DFT results

With LDA, we obtain for Sc2Mn2N3Cl3 (P-6m2) (remark: doubtful: it includes the strain energy of another functional's geometry) a formation energy per atom of -1.18 eV/atom.